Calculated properties

Crystal, Symmetry, Method, Remark, Net moment [μB per atom]
Ca2MgCdAs2Cl2, P3m1, r²SCAN, -, 0.0
strontium zinc titanium nitride Sr2Zn2TiN4, P21/m, r²SCAN, -, 0.0
CoRuO2(BO3), P-3, r²SCAN+U, the magnetic order is undecided, 0.0
La2TiO5, P21/c, r²SCAN, -, 0.0
iron palladium antimonide FePd2Sb2, P-6m2, r²SCAN, -, 0.0
MgZr2SnO6, Pmc21, r²SCAN+rVV10, -, 0.0
bismuth indium telluride BiIn3Te6, P-31m, r²SCAN+rVV10, -, 0.0
indium gallium oxide InGaO2, Pbca, r²SCAN, -, 0.0
nickel gallium oxide Ni2Ga2O5, I212121, r²SCAN+U, the magnetic order is undecided, 0.0
La3Y2Si5, C2/c, r²SCAN, -, 0.0
strontium zirconium silicide SrZrSi, P2/m, r²SCAN, the magnetic order is undecided, 0.0
Ca5CAs2, P21/c, r²SCAN, -, 0.0